Simulation summary

compound; space group; lab value; functional; result
trigonal W2C; P-31m; -; r²SCAN; "ħω_p,a 5.0 eV; ħω_p,c 5.1 eV"
orthorhombic Ni3Ge2; Pmma; -; r²SCAN; "ħω_p 4.2 eV; Fermi velocity vF (rms) 0.41 ×10⁶ m/s; spin-summed density of states at the Fermi energy 0.50 per eV per atom; λep 0.32; electron-phonon coupling parameter for transport 0.36; median phonon energy weighted by α_tr²F(ω)/ω 13 meV"
D019 WIr3; P63/mmc; -; PBEsol+SOC; "ħω_p 4.6 eV; Fermi velocity vF (rms) 0.46 ×10⁶ m/s; spin-summed density of states at the Fermi energy 0.54 per eV per atom; λep 0.36; electron-phonon coupling parameter for transport 0.37; median phonon energy weighted by α_tr²F(ω)/ω 19 meV"
tetragonal HfGeS; P4/nmm; -; r²SCAN; "ħω_p,a 3.7 eV; ħω_p,c 1.1 eV"
α-Ta5Si3; -; -; PBEsol+SOC; "ħω_p 2.0 eV; Fermi velocity vF (rms) 0.25 ×10⁶ m/s; ω_log 17 meV; Allen–Dynes root-mean-square phonon frequency ω2 21 meV; EPC constant λ × second moment of the phonon energy ⟨ω²⟩ 150 meV²; phonon energy at 50% of the integrated e-ph coupling strength λ 16 meV"
Mn5Si3-type Zr5Si3; -; -; r²SCAN; "ħω_p 2.8 eV; Fermi velocity vF (rms) 0.41 ×10⁶ m/s; ω_log 20 meV; Allen–Dynes root-mean-square phonon frequency ω2 23 meV; EPC constant λ × second moment of the phonon energy ⟨ω²⟩ 140 meV²; phonon energy at 50% of the integrated e-ph coupling strength λ 19 meV"
tetragonal ScFe4Al8; I4/mmm; -; GGA-PBEsol; "Drude plasma energy ħω_p in the majority-spin channel 2.6 eV; majority-spin density of states at the Fermi level 0.20 per eV per atom; electron-phonon coupling strength in the majority-spin channel 0.21; transport EPC parameter in the majority spin channel 0.22; minority-spin plasma energy 2.2 eV; minority-spin density of states at the Fermi level 0.32 per eV per atom"
hexagonal TbAgSn; P63mc; -; r²SCAN; "ħω_p 1.9 eV; Fermi velocity vF (rms) 0.51 ×10⁶ m/s; spin-summed density of states at the Fermi energy 0.12 per eV per atom; λep 0.08; electron-phonon coupling parameter for transport 0.10; median phonon energy weighted by α_tr²F(ω)/ω 11 meV"
orthorhombic NiPtCuGa; Pmmm; -; r²SCAN; "ħω_p 4.1 eV; Fermi velocity vF (rms) 0.55 ×10⁶ m/s; ω_log 14 meV; Allen–Dynes root-mean-square phonon frequency ω2 16 meV; EPC constant λ × second moment of the phonon energy ⟨ω²⟩ 44 meV²; phonon energy at 50% of the integrated e-ph coupling strength λ 14 meV"
orthorhombic Mg5Ga2; Ibam; -; r²SCAN; "ħω_p,a 5.0 eV; b-axis plasma energy 5.3 eV; ħω_p,c 5.1 eV"
LaRh2Ga2; P4/nmm; -; r²SCAN; "ħω_p 3.8 eV; Fermi velocity vF (rms) 0.48 ×10⁶ m/s; ω_log 6.6 meV; Allen–Dynes root-mean-square phonon frequency ω2 10 meV; EPC constant λ × second moment of the phonon energy ⟨ω²⟩ 89 meV²; phonon energy at 50% of the integrated e-ph coupling strength λ 5.4 meV"
orthorhombic Zr4Al11Ge; Pmmm; -; r²SCAN; "ħω_p 4.3 eV; Fermi velocity vF (rms) 0.64 ×10⁶ m/s; ω_log 23 meV; Allen–Dynes root-mean-square phonon frequency ω2 27 meV; EPC constant λ × second moment of the phonon energy ⟨ω²⟩ 210 meV²; phonon energy at 50% of the integrated e-ph coupling strength λ 23 meV"
Ba2CuAu; Pmc21; -; r²SCAN; "ħω_p 2.4 eV; Fermi velocity vF (rms) 0.33 ×10⁶ m/s; spin-summed density of states at the Fermi energy 0.65 per eV per atom; λep 0.35; electron-phonon coupling parameter for transport 0.35; median phonon energy weighted by α_tr²F(ω)/ω 7.2 meV"
monoclinic Zr7P4; C2/m; -; GGA-PBEsol; "ħω_p 2.0 eV; Fermi velocity vF (rms) 0.22 ×10⁶ m/s; spin-summed density of states at the Fermi energy 0.59 per eV per atom; λep 0.38; electron-phonon coupling parameter for transport 0.39; median phonon energy weighted by α_tr²F(ω)/ω 19 meV"
V2AlC; R3m; -; r²SCAN; "ħω_p,a 4.9 eV; ħω_p,c 2.2 eV"
HfTaN; P4/nmm; -; r²SCAN; "ħω_p 5.1 eV; Fermi velocity vF (rms) 0.57 ×10⁶ m/s; spin-summed density of states at the Fermi energy 0.43 per eV per atom; λep 0.67; electron-phonon coupling parameter for transport 0.68; median phonon energy weighted by α_tr²F(ω)/ω 16 meV"
orthorhombic LaPdIn4; Cmcm; -; r²SCAN; "ħω_p,a 4.8 eV; b-axis plasma energy 3.4 eV; ħω_p,c 4.1 eV"
orthorhombic SmCoC2; Amm2; -; r²SCAN; "ħω_p 2.1 eV; Fermi velocity vF (rms) 0.26 ×10⁶ m/s; ω_log 30 meV; Allen–Dynes root-mean-square phonon frequency ω2 44 meV; EPC constant λ × second moment of the phonon energy ⟨ω²⟩ 500 meV²; phonon energy at 50% of the integrated e-ph coupling strength λ 28 meV"
monoclinic Nb7P4; C2/m; -; GGA-PBEsol; "ħω_p 2.6 eV; Fermi velocity vF (rms) 0.27 ×10⁶ m/s; ω_log 21 meV; Allen–Dynes root-mean-square phonon frequency ω2 25 meV; EPC constant λ × second moment of the phonon energy ⟨ω²⟩ 330 meV²; phonon energy at 50% of the integrated e-ph coupling strength λ 20 meV"
hexagonal MgAu2Ga; P63/mmc; -; r²SCAN; "ħω_p 6.5 eV; Fermi velocity vF (rms) 1.19 ×10⁶ m/s; spin-summed density of states at the Fermi energy 0.21 per eV per atom; λep 0.32; electron-phonon coupling parameter for transport 0.33; median phonon energy weighted by α_tr²F(ω)/ω 8.6 meV"
rock-salt YBi; -; -; r²SCAN; "ħω_p 2.1 eV; Fermi velocity vF (rms) 0.68 ×10⁶ m/s; spin-summed density of states at the Fermi energy 0.11 per eV per atom; λep 0.09; electron-phonon coupling parameter for transport 0.10; median phonon energy weighted by α_tr²F(ω)/ω 17 meV"
tetragonal TiPt5Ga; P4/mmm; -; r²SCAN; "ħω_p 4.1 eV; Fermi velocity vF (rms) 0.53 ×10⁶ m/s; ω_log 12 meV; Allen–Dynes root-mean-square phonon frequency ω2 15 meV; EPC constant λ × second moment of the phonon energy ⟨ω²⟩ 46 meV²; phonon energy at 50% of the integrated e-ph coupling strength λ 12 meV"
ScAlGe; Cmcm; -; r²SCAN; "ħω_p 4.1 eV; Fermi velocity vF (rms) 0.59 ×10⁶ m/s; spin-summed density of states at the Fermi energy 0.32 per eV per atom; λep 0.33; electron-phonon coupling parameter for transport 0.32; median phonon energy weighted by α_tr²F(ω)/ω 24 meV"
tetragonal Ta2Co; I4/mcm; -; r²SCAN; "ħω_p 3.7 eV; Fermi velocity vF (rms) 0.33 ×10⁶ m/s; ω_log 15 meV; Allen–Dynes root-mean-square phonon frequency ω2 18 meV; EPC constant λ × second moment of the phonon energy ⟨ω²⟩ 170 meV²; phonon energy at 50% of the integrated e-ph coupling strength λ 14 meV"
orthorhombic TaMn2B4; Immm; -; GGA-PBEsol; "Drude plasma energy ħω_p in the majority-spin channel 3.1 eV; majority-spin density of states at the Fermi level 0.14 per eV per atom; electron-phonon coupling strength in the majority-spin channel 0.18; transport EPC parameter in the majority spin channel 0.19; minority-spin plasma energy 3.0 eV; minority-spin density of states at the Fermi level 0.21 per eV per atom"
tetragonal Sc2MgRh3; P4/mmm; -; r²SCAN; "ħω_p,a 4.6 eV; ħω_p,c 5.5 eV"
tetragonal LaCoGe3; I4mm; -; r²SCAN; "ħω_p 3.5 eV; Fermi velocity vF (rms) 0.50 ×10⁶ m/s; ω_log 17 meV; Allen–Dynes root-mean-square phonon frequency ω2 20 meV; EPC constant λ × second moment of the phonon energy ⟨ω²⟩ 110 meV²; phonon energy at 50% of the integrated e-ph coupling strength λ 18 meV"
hexagonal NbSi2; -; plasma energy 2 eV (in the basal plane, optical), plasma energy 2.3 eV (along c, optical); r²SCAN; "ħω_p,a 3.1 eV; ħω_p,c 4.0 eV"
CaYPt2; P4/mmm; -; PBEsol+SOC; "ħω_p,a 5.8 eV; ħω_p,c 5.9 eV"
tetragonal HoRhIn5; P4/mmm; -; r²SCAN; "ħω_p 5.0 eV; Fermi velocity vF (rms) 0.83 ×10⁶ m/s; spin-summed density of states at the Fermi energy 0.31 per eV per atom; λep 0.30; electron-phonon coupling parameter for transport 0.30; median phonon energy weighted by α_tr²F(ω)/ω 11 meV"
Zr3RhIrIn3; P-6; -; r²SCAN; "ħω_p 3.4 eV; Fermi velocity vF (rms) 0.52 ×10⁶ m/s; spin-summed density of states at the Fermi energy 0.34 per eV per atom; λep 0.27; electron-phonon coupling parameter for transport 0.30; median phonon energy weighted by α_tr²F(ω)/ω 14 meV"
tetragonal Ta2CrB2; P4/mbm; -; r²SCAN; "ħω_p,a 2.3 eV; ħω_p,c 2.7 eV"